Computed values

Calculations on a (101̄)-oriented surface of monoclinic Y₆Se₅ (space group #12) (top layer Y₆Se₅, then Y₆Se₅) with r²SCAN+rVV10 yield a tensile surface stress averaged over directions of 1.7 N/m.
Calculations on a dilute P impurity in tetragonal SrAu₂Si₂ (space group #139) with DFT (r2SCAN) (remark: it replaces Si) yield a heat of solution at saturation of 0.58 eV and a change of volume of 3.5 Å³ per solute atom.